formula, space group, system, functional, remark, result
gaseous GeMeF3, -, name: trifluoro(methyl)germane, ωB97M-V//ωB97X-D3(BJ), not checked against measurements, IE_v 13.09 eV; adiabatic IP 11.94 eV; adiabatic electron affinity 0.45 eV; anion vertical electron detachment energy (VEDE) 2.71 eV
ceria (cerium(IV) oxide), Fm-3m, "H_O defect, atoms exchanged with reservoirs of the pure elements", rev-vdW-DF2 with HSE06 band edges, not checked against measurements, defect formation energy with EF halfway between the VBM and CBM 1.90 eV; favoured charge state with the Fermi energy at the middle of the band gap 3 e
Ru(0001) (clean surface), -, "ordered monolayer of the phosphonic acid C12H27O3P (R-PO(OH)2 → RPO3* + H2, R = dodecyl), 3.17 molecules per square nanometre, with 1 in the computational cell", r2SCAN+rVV10 on rev-vdW-DF2 geometries, this kind of calculation missed its lab check; such changes were mostly too negative, overlayer-induced change in work function ΔW -0.91 eV
H-Ge(111) surface with each top Ge atom singly terminated, -, "etch step (*Ge)3GeH + NH3(g) → (*Ge)2GeH(NH2) + *GeH (NH3 breaking the Ge-Ge back bond), cell area 1.25 nm²", transition-state theory on RPBE//r2SCAN+rVV10, r2SCAN+rVV10 missed its lab check on barriers, "log10 reaction rate (s⁻¹ per free site, from gas, 1 Torr, 25 °C) -37.2; log10 reaction rate (s⁻¹ per free site, from gas, 1 Torr, 250 °C) -20.1; log10 reaction rate (s⁻¹ per free site, from gas, 1 Torr, 600 °C) -10.9"
Σ25 (430)[001] symmetric tilt grain boundary in CsCl-type NiAl, -, -, r2SCAN, not checked against measurements; may depend on the cell's size, grain boundary energy 1.059 J m-2; interfacial excess volume per unit area 0.27 Å
an extra Cu atom in amorphous Ni50Ta50, -, "relaxed from the largest voids, mean over sites", RPBE on r2SCAN geometries, not checked against measurements; a learned potential made the glass; other atoms move most in some hops, "E_sol(TS) of the lowest-barrier hop, ref. bulk Cu 2.11 eV"
adsorbed CO layer on Sc/Si-terminated ScSi(010) (lattice constants c < a < b), -, supercell area of 1.16 nm², harmonic free energies on rev-vdW-DF2, "not checked against measurements; rough, and ignores reactions", "equilibrium surface density of the adlayer, 200 °C, 10 Pa CO 3.4 per nm²; equilibrium surface density of the adlayer, 300 °C, 10 Pa CO 3.4 per nm²; equilibrium surface density of the adlayer, 400 °C, 10 Pa CO 3.4 per nm²"
amorphous 1:1:2 indium-gallium-zinc oxide, -, "Ga atom (bonded to 5 O; to 4 O without the defect; 2.51 Å from the defect) at interstitial H (charge -1; as a hydroxyl; nearest metals Ga at 2.5 Å, In at 2.7 Å, Ga at 2.8 Å, In at 3.0 Å and Zn at 3.1 Å)", HSE06 on r2SCAN geometries, "such values missed their lab check; a learned potential made the glass; the structure isn't a minimum in HSE06; metals trap two of the electrons, and in HSE06 such forms are almost never as stable as charge +1; includes a lasting rearrangement of the glass", ⁷¹Ga quadrupolar coupling constant C_Q -26.6 MHz
Si dangling bond (backed by two O and one Si) with As in place of the Si near the interface of SiO2 on Si(110), -, "within non-crystalline SiO2, 1.4 Å from interface no. 1", HSE06, one site in one model, "total spin magnetic moment (q = 0) 0.00 μB; shortest bond length of the As atom, to O, charge state 0 1.766 Å; partial charge of the arsenic atom from intrinsic atomic orbitals, charge state 0 0.94 e"
amorphous SiO2 with 2.1 OSiMe3 and 2.1 OH per nm², -, "C atom (in C2H4O2; bonded to 2 O and C, and to C of the surface) of reacted acetic acid (turned into C3H7O2 (with CH3 from the slab, on Si)), 0.69 nm⁻² coverage", r2SCAN ΔSCF on r2SCAN+rVV10 geometries, "not checked against measurements; one small patch, and a learned potential made the glass; the surface is metastable, as it has a lower form; other products may be lower", C 1s core-level shift (CLS) from the line of C with bonds to 2 O and to C in gas-phase AcOH -2.54 eV; C 1s BE shift due to initial-state effects (ref. C bound to 2 O and C in AcOH vapour) -0.98 eV; ΔBE_final-state(C 1s) vs. C bonded to 2 O and C in AcOH(g) -1.56 eV
an extra Au atom in amorphous As2Se3, -, "charge +1, Fermi level at mid-gap, mean over cells' lowest sites", r2SCAN, not checked against measurements; a learned potential made the glass; the guest binds to a flaw of the glass in some cells, solution energy referenced to bulk Au 0.28 eV; solution energy relative to a free Au atom -3.15 eV
vacant O site near the boundary between non-crystalline HfO2 and non-crystalline In2O3, -, "2.4 Å into the amorphous In2O3 from interface 1, total charge +1, reaction: H in the O vacancy → the vacancy + H on a nearby anion", r2SCAN, one path at one site in one model; only H's modes are counted; not checked against measurements, "ZPE correction to the forward barrier (H) -0.065 eV; ZPE(TS) − ZPE(initial state), D isotope -0.046 eV; ZPE correction to the reverse activation energy (H) -0.204 eV; ΔZPE of the reverse barrier with deuterium -0.144 eV; zero-point energy contribution to ΔE of reaction, with hydrogen 0.139 eV; reaction ZPE change, products minus reactants, with D 0.098 eV"
dissociative electron capture by gaseous MoH2F3 to give MoH2F2 + F⁻, -, -, B2GP-PLYP-D3(BJ)//ωB97X-D3(BJ), not checked against measurements; a ground state's spin is unsure, "Eth (thermochemical, 0 K) 0.98 eV"
"pyrrole adsorbed on Ir(111), with a quarter layer of O in fcc hollows (2×2)", -, "coverage 0.98 per nm², intact", vdW-DF2, a bond of the surface opens, shortest bond from adsorbate C to surface O 1.35 Å
pseudomorphic Nb on V(100), -, -, r2SCAN+rVV10, this method missed its lab check on wetting; the slab's magnetism may be an artefact, "differential formation energy per atom of monolayer 1, unstrained bulk metal reference (wetting if negative) -0.11 eV; incremental formation energy per atom of layer 2 vs. unstrained bulk metal 0.46 eV; incremental formation energy per atom of layer 3 vs. unstrained bulk metal 0.19 eV; Δγ = (EML/sub − E_sub − N E_bulk)/A -0.20 J m-2; binding energy per atom of the first monolayer relative to free atoms (positive = bound) 6.87 eV; energy per film atom to move the first monolayer from on top of the substrate to just below its top layer 0.47 eV"
amorphous In-Ga-O with In:Ga = 1:5, -, "O atom (bonded to 3 Ga; 2.72 Å from the defect) at interstitial H (charge -1; as a hydroxyl; nearest metals Ga at 2.4 Å, Ga at 2.7 Å, In at 2.7 Å, Ga at 2.9 Å and Ga at 3.6 Å)", r2SCAN, "such values missed their lab check; a learned potential made the glass; metals trap two of the electrons, and in HSE06 such forms are almost never as stable as charge +1; includes a lasting rearrangement of the glass", ¹⁷O QCC (C_Q) 5.85 MHz; EFG tensor asymmetry 0.70
second transition state in the aqueous cleavage of the B-N bond of B(OH)2-NHB(NH2)2 (a cluster model of boron nitride) by HF, -, "3 further explicit waters, etchant at 1 mol/L, associative path; at this point: B-N breaks", B3LYP-D4/C-PCM, -, B-N bond distance (bond to the leaving group) 2.198 Å; imaginary frequency magnitude 220 cm^-1
isolated Sc⁰–Tc⁰ atom pair, -, "lowest-energy state found, separate α and β spatial orbitals", scalar-relativistic MP2, unlike r2SCAN's, net unpaired electron count at an internuclear distance of 0.4 Å 2; net unpaired electron count at an internuclear distance of 1.6 Å 0.00; net unpaired electron count at an internuclear distance of 2 Å 0.00
self-trapped holes (a peroxide at charge +2) in amorphous In-Ga-Zn oxide (In:Ga:Zn = 1:3:6), -, "on atoms within a few Å of an O site at the top of the valence band, originally bonded to Ga at 1.86 Å, Zn at 1.92 Å, In at 2.11 Å", HSE06, "a learned potential made the glass; not checked against measurements, and a related check on crystals missed; a single hole may be bound too weakly; one site in one model; a lower form of another sort isn't counted", correlation energy U including structural relaxation -0.30 eV
t-phase Hf0.5Zr0.5O2 (space group P42/nmc) with 6.25 cation% Al and 6.25 cation% Ta, -, "zero stress, one Hf14Zr14Al2Ta2O64 special quasirandom structure (SQS)", r2SCAN+rVV10, "this method missed its lab check; the tetragonal cell is distorted, and is tetragonal only on average", total energy relative to the ferroelectric orthorhombic phase (Pca21) 17.8 meV per formula unit
Rh (metallic rhodium), Fm-3m, "I_i defect, another low site, I takes a site of Rh and pushes that atom out, I next to 9 Rh, host Rh displaced off the lattice sites, 0.56 Å from the nearest ideal Rh site", PBEsol on rescaled r2SCAN geometries, "not checked against measurements; the small cell strains the interstitial, raising its energy", energy relative to the most stable r2SCAN site (I with 6 Rh neighbors) excluding zero-point energy 0.10 eV
amorphous-phase InGaZnO4, -, "Zn atom (bonded to 4 O; 3.76 Å from the defect) at an O vacancy (charge 0; the missing O was bonded to 1 In and 3 Zn; nearest metals Zn at 1.7 Å, Zn at 1.9 Å, In at 2.0 Å, Zn at 2.5 Å and Ga at 3.5 Å)", r2SCAN, not checked against measurements; a learned potential made the glass; it may ionize in a larger cell; with the core hole its sign may differ, Zn 1s BE shift (initial state only) vs. mean Zn BE of the defect-free film 0.10 eV; initial-state Zn 1s core-level binding energy shift relative to the same atom in the defect-free structure 0.30 eV
HfZrO4 (hafnium zirconate), P2_1, "Cu_Zr defect, ordered alloy, under the most favorable growth conditions for the defect, Δμ_Cu = -0.47 eV and Δμ_Zr = -9.04 eV relative to the elemental phases", r2SCAN with HSE06 band edges, not checked against measurements, charge-state -3 formation energy (EF at the VB maximum) 10.12 eV; defect formation energy with EF halfway between the VBM and CBM 0.67 eV
gaseous B(OEt)3, -, name: triethoxyborane (TEB), ωB97X-D3(BJ), -, Hirshfeld charge of the boron atom 0.29 e; Hirshfeld charge on each ethoxo ligand -0.10 e